First-principles data

Within MACE-MPA-0 (machine-learned potential), Pt2Cu2AsPS4 (space group Cm) (external pressure of 12 GPa) (remark: without LO-TO splitting) is found to have an ω_max(Γ) of 445 cm^-1.